DFT results

Within a mean-field microkinetic model on optB88-vdW//rev-vdW-DF2 (worse than guessing on published processes), thermal ALD of Ir on Ir(111) using sequential pulses of Ir(EtCp)(COD), CH<sub>3</sub>CH<sub>2</sub>I and H<sub>2</sub> (doses: 10 Pa for 2 s then 100 Pa for 10 s then 100 Pa for 10 s, with 5 s purges, cod: 1,5-cyclooctadiene) (remark: this model missed its lab check; the model has no sink for the precursor's carbon, so any that stays limits growth; no growth of Ir, with solid C favoured; that may be false, as this functional puts deposition too far uphill; not yet steady) is found to have a net growth per cycle (GPC) of Ir at 100 °C of 0.00 atoms/nm².